When an ordered monolayer of the alkyne C10H18 (R-C≡CH → RCC* + ½ H2, R = octyl) on pristine (111) facet of Cu (5.21 molecules/nm², 2 per cell) is calculated with optB88-vdW on rev-vdW-DF2 geometries (remark: not checked against measurements), the energy change per molecule on reaction of the gas with the uncoated surface (negative if energy is released) is -1.49 eV.